Simulation summary

[r²SCAN + spin-orbit coupling] WO3 [Im-3]: spin-splitting coefficient αCB = 0.00 eV Å
[r²SCAN + spin-orbit coupling] Na3Y3HfSe8 [R-3m, no. 166]: spin-splitting coefficient αCB = 0.00 eV Å
[r²SCAN + spin-orbit coupling] Rb2LiYCl6 [Fm-3m]: spin-splitting coefficient αCB = 0.00 eV Å